DFT results

orthorhombic sodium platinum selenide (Na₂PtSe₂) in Cmc2₁, (100) surface, 7.4 Å thick by rev-vdW-DF2 → ionization potential 4.18 eV
orthorhombic ordered In₀.₂Ga₀.₈As₀.₂Sb₀.₈ in Imm2, (100) surface, 6.5 Å thick by BEEF-vdW → ionization potential 4.93 eV